DFT results

| Crystal | Case | Functional | Remark | Initial-state Bader charge of Cu (no core hole) [e] | Final-state Bader charge of Cu, including the core-hole charge [e] |
|---|---|---|---|---|---|
| bare Cu(111) | surface Cu atom (bonded to 9 Cu, and to C of the adsorbate; 0.1 Å above the adsorbate-free surface's top heavy atom; one of 3 alike) beside the adsorbed product of the step AlMe2(OiPr) → AlMe(OiPr)* + Me*, coverage 1.14 per nm² | r²SCAN on r²SCAN+rVV10 geometries | the product may have lower forms | 0.12 | 0.62 |